First-principles data

cyclohexasulfur (sulfur), ε_biax = -2.25% in the (11-20) plane, all other strains zero
functional: rev-vdW-DF2
median optical transition energy: 4.548 eV
strain energy: 3.077 meV per atom
⟨σ∥⟩ (tension positive): -0.935 GPa

tetragonal Al4P3Bi in I-42m
functional: r²SCAN
remark: doubtful
hole effective mass mh* harmonically averaged over directions: 0.300 m_e

trigonal Pt4SnS4Se6 in P3m1
functional: GFN1-xTB (tight binding)
calculated VBM–CBM gap: 0.0 eV

tetragonal Ta-Cr-Ag compound Ta2CrAg in P4/mmm
functional: HSE
remark: doubtful: it includes the strain energy of another functional's geometry
formation energy from the elements: 0.4 eV atom⁻¹